1. Hf3V2In3 (Immm, no. 71): r2SCAN B0 120 GPa
2. Fe3Ge2 (R-3m, no. 166), spins parallel: r2SCAN (remark: doubtful) V/N 13.8 Å3/atom
3. MnCu3Zn4 (P4/mmm, no. 123), -0.75% biaxial strain in the (100) plane: r2SCAN net magnetic moment μ 0.47 μ_B/atom
4. MnSe (P-3m1), +1% biaxial strain in the (0001) plane: HSE06 optical absorption threshold at 10 per micron 3.244 eV, R(589 nm) 19.75 %, optical constant n at 589 nm 2.599, k at 589 nm 0.000, optical constant n at 193 nm 2.172, k at 193 nm 1.235 [measured: unstrained MnSe (Fm-3m): refractive index 2.83 (long-wavelength limit, n infinity)]
5. V2Re7 (P-3m1, no. 164): PET-OMAD-S (machine-learned potential) V/N 14.2 Å3/atom
6. TiAgB (P-3m1): MACE-MPA-0 (machine-learned potential) V/N 13.2 Å3/atom
7. AgAuSn8 (C222): BEEF-vdW V/N 27.4 Å3/atom
8. Mg4TiSnO8 (P-1, no. 2): rigid-ion Morse (force field) G_Hill 43.78 GPa, E_VRH 119.1 GPa, VRH Poisson's ratio 0.360, longitudinal wave speed cL in a polycrystal 7.281 km s⁻¹, speed of sound (shear waves, polycrystal) 3.407 km s⁻¹, Debye temperature from elastic constants 494.4 K
9. Sc2CI2 (P-3m1, no. 164), -1% biaxial strain in the (0001) plane: HSE06+D3 strain along the (0001) plane normal 0.299 %
10. C4H20Cl6Ir2O6 (P-1, no. 2), +0.8% biaxial strain in the (001) plane: rVV10 E(ε) − E(0) 0.142 meV per atom, mean in-plane stress σ∥ (positive = tensile) 0.233 GPa
11. CaIn2As (P4/mmm, no. 123): LAK formation energy from the elements -0.41 eV atom⁻¹
12. In4S2Se3Te (Pm, no. 6): r²SCAN+D3(BJ) optical absorption threshold at 10 per micron 2.205 eV, R(589 nm) 30.11 %, optical constant n at 589 nm 3.382, k at 589 nm 0.393, optical constant n at 193 nm 1.956, k at 193 nm 1.936